Calculated properties

When Cu2HgI4 (P-42m) is calculated with DFT (PBEsol), the reciprocal of the direction-averaged inverse hole effective mass is 0.368 m_0, the G<sub>VRH</sub> is 10.15 GPa, the E<sub>VRH</sub> is 26.55 GPa, the single-crystal elastic constant C11 is 32.86 GPa and the single-crystal elastic constant C12 is 21.18 GPa. We ran PET-MAD-S 1.6 (machine-learned potential) on wurtzite indium phosphide (uniaxial [1-100] strain of -0.75%) and found that its wavenumber of the lowest-lying optical phonon at the Brillouin zone centre (negative if imaginary) is 53.80 cm⁻¹, its average κ<sub>L</sub> at 300 K is 64.83 W/m·K, its phonon thermal conductivity perpendicular to the c-axis at 300 K is 65.42 W/m·K, its lattice thermal conductivity κ<sub>L</sub> along c at 300 K is 63.66 W/m·K and its orientation-averaged phonon thermal conductivity at 300 K for isotopically pure material is 65.32 W/m·K. In the lab, InP (phase not stated) shows a thermal conductivity of 0.68 W/(cm K) (polycrystal, 298 K, n-type, n = 6.3e16 cm-3 at 77 K). In the lab, unstrained InP (cubic, F-43m) shows a thermal conductivity of 70 W/(m K). In the lab, unstrained InP (phase not stated) shows a thermal conductivity of 0.68 W/(cm K) (substrate, typical value). When monoclinic NaCdGaTe<sub>3</sub> (Cm) is calculated with MACE-MPA-0 (machine-learned potential) (remark: doubtful: the cell is unstable against strain in DFT), the B<sub>0</sub> is 26 GPa. We ran SCAN on tetragonal Ru<sub>2</sub>AgNi (P4mm) and found that its formation energy is 0.3 eV per atom. We ran PET-OMAD-S (machine-learned potential) on orthorhombic AgPS (Pnma) (under biaxial strain of -1.2% in the (001) plane) and found that its mean atomic volume is 20 Å3/atom. We ran PET-OMat-S (machine-learned potential) on rhombohedral YZr<sub>3</sub>Co<sub>6</sub>Al<sub>2</sub> (R3m) and found that its mean atomic volume is 15 Å3/atom. We ran r2SCAN meta-GGA on MgZnO2 (P-4m2) (-2% biaxial strain in the (001) plane) and found that its energy difference ΔE with respect to the unstrained lattice is 3.636 meV atom⁻¹ and its direction-averaged in-plane stress σ<sub>ip</sub> (positive for tension) is -2.538 GPa. When hexagonal CuSn (P6/mmm) is calculated with HSE06 hybrid DFT, the formation energy is 0.1 eV per atom. When hexagonal Ca<sub>2</sub>PtAuP<sub>2</sub> (P-6m2) (+4.5% (001) biaxial strain, out-of-plane dimension fixed) is calculated with HSE06 hybrid DFT, the wavenumber of the lowest-lying optical phonon at the Brillouin zone centre (negative if imaginary) is 39.56 cm⁻¹. We ran DFT (PBEsol) on RbNaAg2Se2Te4 (C2) and found that its highest Γ-point phonon frequency of the simulation cell is 169.1 cm⁻¹. We ran r2SCAN+D3(BJ) on trigonal SiSbH (P3m1) and found that its volumetric mass density is 3.609 g/cc, its average nearest-neighbor distance is 1.853 Å, its unit-cell edge length a is 3.985 Å and its mean distance between the antimony site and the 3 closest atoms is 2.585 Å. We ran DFT (PBEsol) on MgSc2In (P4/mmm) and found that its single-crystal elastic constant C13 is 55.56 GPa, its single-crystal elastic constant C33 is 85.40 GPa, its single-crystal elastic constant C44 is 62.86 GPa, its isotropically averaged Drude plasma energy is 3.328 eV, its intraband plasma frequency ω<sub>p</sub> (E ∥ ab) is 3.586 eV and its unscreened plasma frequency along c is 2.740 eV. When tetragonal ordered Ga<sub>0.2</sub>Al<sub>0.8</sub>Sb (I-4m2) is calculated with DFT-LDA, the mean atomic volume is 28 Å3/atom. We ran N12 on monoclinic LuYTa<sub>2</sub>O<sub>8</sub> (P2) and found that its reciprocal of the direction-averaged inverse hole effective mass is 2.098 m_0. When rhombohedral zirconium ditelluride (ZrTe<sub>2</sub>) (R-3m) (under biaxial strain of -0.5% in the (0001) plane) is calculated with HSE06+D3(BJ) (remark: without LO-TO splitting), the top zone-centre optical mode is 236 cm⁻¹. We ran r2SCAN+D3(BJ) on rhombohedral tin disulfide (SnS<sub>2</sub>) (R-3m) (+4.5% [1-100] uniaxial strain, lateral dimensions fixed) and found that its energy difference ΔE with respect to the unstrained lattice is 17.85 meV atom⁻¹ and its uniaxial stress (tension positive) is 5.244 GPa.